{"formula": "CaAl2S4", "sg": "I422", "case": "+1.6% uniaxial strain along [100], other dimensions held", "xc": "PET-OMAD-S (machine-learned potential)", "ΔE vs. the undeformed cell [meV per atom]": 0.892, "stress along the uniaxial loading direction (positive for tension) [GPa]": 0.836}
{"formula": "IrAl3", "sg": "P63/mmc, No. 194", "xc": "LDA", "density of states within about 0.2 eV of the Fermi energy [states/eV per atom]": 0.239}
{"formula": "CsHg", "sg": "Pm-3m, No. 221", "xc": "HSE06", "computed electronic band gap [eV]": 0.00}
{"formula": "Pd2AuCoSn4", "sg": "P-3m1, No. 164", "xc": "r2SCAN", "E_form [eV atom⁻¹]": -0.24}
{"formula": "RbLiMoO4", "sg": "P31c, No. 159", "case": "(0001) in-plane biaxial strain of -0.5%", "xc": "HSE06", "remark": "doubtful", "CBM effective mass [m0]": 3.96}
{"formula": "Ga4Al2P3As3", "sg": "Pm, No. 6", "xc": "PET-OMat-S (machine-learned potential)", "modulus of rigidity (Hill average) [GPa]": 42.92, "Young's modulus E in the Hill approximation [GPa]": 106.6, "Poisson's ratio (Voigt–Reuss–Hill average)": 0.242, "empirical-model Hv [GPa]": 6.480, "vL (polycrystal) [km/s]": 5.584, "polycrystalline transverse sound velocity [km/s]": 3.256}
{"formula": "Hf3Rh2AuAl3", "sg": "P-62m, No. 189", "xc": "MS-B86bl", "E_form [eV atom⁻¹]": -0.82}
{"formula": "ScHf2In3", "sg": "Cmmm, No. 65", "xc": "PBEsol", "density of states within about 0.2 eV of the Fermi energy [states/eV per atom]": 0.761}